Calculated properties

Calculations on CaRu₂Ni₃ [P6/mmm] with DFT-PBEsol yield an E_f of 0.16 eV per atom.

As measured, Ta2Si (I4/mcm) has a formation enthalpy of -125.6 kJ/mol (tetragonal). With DFT (r2SCAN), we obtain for ditantalum silicide [I4/mcm] an E_f of -0.61 eV per atom.

With hybrid DFT (HSE06), we obtain for MgZn₃Hg₂TeSSe₄ [Cm] (1/1 SL) a mean interatomic distance between sulfur and its 4 nearest neighbouring atoms of 2.481 angstrom and a mean interatomic distance between tellurium and its 4 nearest neighbouring atoms of 2.709 angstrom.

Calculations on Nb₂Fe [I4/mmm] with DFT (r2SCAN) yield a N(E) within ~0.4 eV of EF of 0.754 states/eV per atom, a near-EF spin polarization of 23.68 %, a Voigt–Reuss–Hill shear modulus of 54.57 GPa, a Young's modulus E in the Hill approximation of 148.0 GPa, a c11 of 254.3 GPa and a c12 of 125.0 GPa.

With DFT (r2SCAN), we obtain for FrKAgAuTe2 [P3m1] (1 + 1 superlattice) a density of 6.501 g/cm³, a ⟨dNN⟩ of 3.114 angstrom, a length of lattice vector a of 4.775 angstrom, a lattice parameter c of 10.63 angstrom, a mean interatomic distance between silver and its 3 nearest neighbouring atoms of 2.757 angstrom and a mean interatomic distance between gold and its 3 nearest neighbouring atoms of 2.757 angstrom.

With hybrid DFT (HSE06), we obtain for CsBiTe₂ [R3m] a V/N of 41.1 Å^3/atom.

With MACE-MPA-0 (machine-learned potential), we obtain for MoMnFeGa [F4̄3m] an aggregate compressional wave velocity VP of 5.876 km/s, a speed of sound (shear waves, polycrystal) of 3.014 km/s and an elastic-constant Debye temperature TD of 426.8 K.

Calculations on Ag₂Pt [P3̄m1] with DFT-PBEsol yield a N(E) within ~0.4 eV of EF of 0.361 states/eV per atom.